Calculated properties

At the rev-vdW-DF2 level, the loss of one O atom from adsorbed NC(O)O to the Cu(111) surface, leaving NCO* and O* shows a C-O distance in the transition state (breaking bond) of 1.74 Å, a magnitude of the transition state's imaginary frequency (rigid slab) of 433 cm-1, a net Bader charge on the adsorbate in the transition state of -1.46 e and a zero-point correction to the forward barrier of -0.04 eV.
At the rev-vdW-DF2 level, the elementary step *HCO → *CH + *O on the Ni/Si-terminated (010) facet of NiSi in the cell setting with b < a < c shows a C-O distance in the transition state (breaking bond) of 2.13 Å, a magnitude of the transition state's imaginary frequency (rigid slab) of 307 cm-1, a net Bader charge on the adsorbate in the transition state of -2.10 e and a zero-point correction to the forward barrier of -0.08 eV.